DFT results

| Compound | Symmetry | Case | observed | Method | Remark | Computed E$_g$ [eV] |
|---|---|---|---|---|---|---|
| In4GaAs5 | Imm2 | - | Ga0.2In0.8As (alloy, F-43m): band gap = 0.51 eV (film, 300 K, direct; epitaxial single crystal on (100) GaAs, n = 1e17-1e18 cm-3, electroreflectance) | revPBE0 | - | 0.98 |
| hexagonal BaPdO$_3$ | P6$_3$mc | - | - | r2SCAN+D3(BJ)-ATM+SOC | - | 1.91 |
| tetragonal GeSiO$_4$ | I$\bar{4}$ | - | - | rSCAN | - | 5.42 |
| monoclinic KRbLi$_2$ZrTe$_4$ | P2 | - | - | r²SCAN | - | 1.89 |
| cubic Ba$_2$RhVO$_6$ | Fm$\bar{3}$m | at the lattice parameters of Ba$_2$RhNbO$_6$ | - | Hartree-Fock | - | 10.31 |
| orthorhombic MgZn$_2$S$_3$ | Immm | - | - | r2SCAN+SOC | - | 0.90 |
| triclinic Sr$_4$ZrPb$_3$O$_{12}$ | P$\bar{1}$ | +1.6% (010) biaxial strain, out-of-plane dimension fixed | - | GGA-PBEsol | - | 1.20 |
| ZnCdO2 | P-4m2 | - | - | mTASK | - | 1.20 |
| D022 VPd$_3$ | I4/mmm | -1% biaxial strain parallel to (001) | - | HSE | - | 0.00 |
| monoclinic Mg₂BeHgZn₂Te₆ | C2 | - | - | HLE16 | - | 1.90 |
| tetragonal Ca$_2$MgNP | P4/mmm | - | - | HSE | - | 0.33 |
| monoclinic AlIn$_3$P$_3$Sb | Pm | - | - | r2SCAN+SOC | - | 0.59 |
| tetragonal Ir$_2$PtNi | I$\bar{4}$m2 | at the lattice parameters of Ir$_2$CoNi | - | HSE | - | 0.00 |
| Cu3TaS3Te | R3m | - | - | RS-DDH | - | 2.58 |
| BaMgSiSn2 | I-4m2 | on the lattice of BaMgGaSn2 | - | r²SCAN | - | 0.00 |
| tetragonal AlAsSiO | P4/nmm | - | - | HSE | - | 0.00 |
| trigonal Ge₆SSeTe₄ | P3m1, No. 156 | - | - | HLE17 | - | 0.94 |
| tetragonal Cu$_2$AlBSe$_4$ | I$\bar{4}$ | - | - | HSE | - | 2.65 |
| MgSnHg2S4 | Cm | - | - | HSE | doubtful | 0.84 |
| monoclinic Hg$_4$O$_2$TeS | Cm | - | - | HISS | - | 0.00 |
| MoSeTe | P-3m1 | on the lattice of ZrSeTe | - | HISS | - | 0.00 |
| tetragonal Cu$_2$CdSnTe$_4$ | I$\bar{4}$2m | - | - | HSE | - | 0.67 |
| orthorhombic TiGe$_3$O$_8$ | C222 | - | - | GGA-PBEsol | - | 2.99 |
| orthorhombic KNaMgZnP$_2$ | Pmm2 | - | - | WC | - | 0.88 |